When Li2CdTiO4 in I-42m is calculated with DFT-HSE06, the calculated band gap is 4.5 eV.

We ran r2SCAN+rVV10 on the (310) surface of Y5MgTe4 in I4/m and found that its surface energy is 0.7 J/m².